Crystal, Space group, Functional, Rigidity modulus [GPa], E [GPa]
BaMn2Fe4O11, Cc, r2SCAN+U, 84, 215